Calculated properties

| crystal | case | method | remark | ω$_{harm}$ [cm-1] |
|---|---|---|---|---|
| α-cristobalite SiO$_{2}$(101) slab bearing 4.9 single silanols (≡Si-OH) per square nanometer of surface | band of the bend of OH bonded to Hf and Si (one mode per cell) at the reacting site before the step O-HfI3* + H → O-HfI2* + HI (earlier: HfI4 binds at O-H and loses I as HI), supercell cross-section 1.6 nm² | GGA-PBEsol | such values missed their lab check in r2SCAN+rVV10 | 1176 |